Simulation summary

At the HISS level, a (010) slab of Ca2Pt2In in C2/c, no. 15 (8.5 Å thick film) shows a DOS within ~0.2 eV of EF of 0.347 states/eV per atom.

At the rev-vdW-DF2 level, a (101) slab of PdAgSn4 in P4/mmm, no. 123 (15.1 Å thick film) shows a DOS within ~0.2 eV of EF of 0.489 states/eV per atom.

According to GGA-PBEsol, a (10-10) slab of MgCu3Ga2 in P63/mmc, no. 194 (7.2 Å thick film) (remark: doubtful) has a DOS within ~0.2 eV of EF of 0.440 states/eV per atom.

According to HISS, a (100) slab of Nb8Ni in I4/mmm, no. 139 (9.6 Å thick film) has a DOS within ~0.2 eV of EF of 0.751 states/eV per atom.

According to r2SCAN meta-GGA, MgRhPdZn in F-43m, no. 216 has a DOS within ~0.2 eV of EF of 0.294 states/eV per atom and an average band velocity magnitude at EF of 6.938 10⁵ m/s.

According to GGA-PBEsol, a (10-10) slab of Sc4RhPd2Ga in R-3m, no. 166 (4.0 Å thick film) has a DOS within ~0.2 eV of EF of 0.765 states/eV per atom.

At the HSE06 hybrid DFT level, a (010) slab of YSc5S6 in C2/m, no. 12 (11.0 Å thick film) (remark: doubtful) shows a DOS within ~0.2 eV of EF of 0.331 states/eV per atom.

At the OFR2 level, Hf2CSb in R-3m, no. 166 shows a DOS within ~0.2 eV of EF of 0.500 states/eV per atom and an average band velocity magnitude at EF of 5.184 10⁵ m/s.

According to r2SCAN meta-GGA, Ca4Ag2ZnGa in R-3m, no. 166 has a DOS within ~0.2 eV of EF of 0.513 states/eV per atom.

According to HSE12s, a (100) slab of Mn2CoAl2B2 in Cmmm, no. 65 (4.3 Å thick film) has a DOS within ~0.2 eV of EF of 0.208 states/eV per atom, a spin polarisation of the electronic states near the Fermi level of 24.66 % and a largest atomic spin magnetic moment of 3.861 μ_B.

According to MVS, Pd6Ge2S in P-62m, no. 189 has a DOS within ~0.2 eV of EF of 0.361 states/eV per atom.

At the optB88-vdW level, a (110) slab of CuGeP2 in I-42d, no. 122 (7.5 Å thick film) shows a DOS within ~0.2 eV of EF of 0.356 states/eV per atom.